* trigonal Mg3Hg2ZnTe6 in P3m1, neutral Zn-on-Mg antisite defect (site 1 of 3), 36-atom simulation cell: r2SCAN50 calculated width of the largest electronic gap close to E_F 3.196 eV, calculated HOMO-LUMO energy gap ΔE_HL 3.196 eV
* Ba2IrPdIn4 in Amm2, (010) surface, 11.3 Å film: r²SCAN γ_surf 0.90 J m-2
* tetragonal TiNi9Sb2 in P4/mmm: HSE06 electronic DOS in a window of about ±0.4 eV centered on the Fermi energy 0.412 states/eV per atom
* Co2Ni3As2, film, in (010) orientation,, approximately 11 Å thick, indexed in the ordered unit cell, with Fe on the outermost Co sites: PBEsol average distance from each atom to its closest neighbor 2.297 Å, geometric thickness (center to center of the outermost atoms) 10.36 Å, nearest-neighbour distance from a substitution site to the rest of the slab 2.303 Å
* hexagonal Sc3ZnAl3Ge2 in P-62m, (10-10) face, 11.7-Å-thick slab: r²SCAN average distance from each atom to its closest neighbor 2.631 Å, distance between the top and bottom atomic planes of the slab 10.36 Å, minimum nearest-neighbour distance 2.527 Å
* ScIrGa2, (110) film, about 8 Å thick (on the ordered crystal's own axes), with Hf for the outermost Sc: PBEsol calculated energy gap 0.00 eV
* monoclinic ZnMoF6 in C2/m: r2SCAN+rVV10 highest spin magnetic moment among all atomic sites 1.255 Bohr magnetons
* hexagonal La3AuGa3Ge2 in P-62m, (10-10) face, 18.9-Å-thick slab: HISS electronic DOS in a window of about ±0.2 eV centered on the Fermi energy 0.335 states/eV per atom
* monoclinic AgP3O8 in C2/m, (1 1 0) face, 12.3-Å-thick slab: PBEsol γ_surf 1.32 J m-2
* PbFCl-type GdOCl, (1 0 0) face, 7.8-Å-thick slab: r²SCAN valence band maximum below the vacuum level 6.15 eV
* Nb2PtGa3 in P63/mmc: LDA electronic DOS in a window of about ±0.4 eV centered on the Fermi energy 0.385 states/eV per atom
* rhombohedral TiW3 in R-3m: HSE12s electronic DOS in a window of about ±0.4 eV centered on the Fermi energy 0.641 states/eV per atom